First-principles data

compound, space group, case, method, electronic density of states near the Fermi level (within about 0.2 eV) [states/eV per atom], spin polarization near the Fermi level [%], maximum local spin moment [μ_B]
trigonal AgCo4Ni3, "P3m1, no. 156", biaxially strained by -0.75% in the (0001) plane, optB88-vdW, 1.036, -67.25, 1.641